Simulation summary

With DFT (r2SCAN), we obtain for Sn2SeTe (space group Pmn21) a directionally averaged hole effective mass (harmonic mean) of 0.193 m0. Calculations on Ge2SSe3 (space group C2) with DFT (PBEsol) yield a directionally averaged hole effective mass (harmonic mean) of 0.446 m0. With DFT (PBE), we obtain for ordered HfSn0.5Si0.5O4 (space group I-4m2) a directionally averaged hole effective mass (harmonic mean) of 3.723 m0. With DFT (PBE), we obtain for Rb5AuSe3 (space group P-62m) (remark: doubtful) a directionally averaged hole effective mass (harmonic mean) of 2.552 m0. With DFT (PBEsol), we obtain for wurtzite ZnSe (at 2 GPa) a directionally averaged hole effective mass (harmonic mean) of 0.276 m0. Experimentally, ZnSe (zincblende, F-43m) at ambient pressure has a hole mass of 0.6 m_e. With DFT (PBEsol), we obtain for Zn2ZrTiO6 (space group C2/m) (-1% biaxial strain in the (001) plane) (remark: doubtful) a directionally averaged hole effective mass (harmonic mean) of 0.865 m0. Calculations on AlTaO4 (space group P-4m2) with DFT (r2SCAN) (remark: doubtful) yield a directionally averaged hole effective mass (harmonic mean) of 1.032 m0. With DFT (PBEsol), we obtain for ordered Sr0.5Ca1.5ZnN2 (space group Amm2) (+1.5% biaxial strain in the (001) plane) a directionally averaged hole effective mass (harmonic mean) of 0.761 m0, an elastic strain energy of 3.379 meV atom⁻¹ and a mean biaxial stress (tension positive) of 2.247 GPa.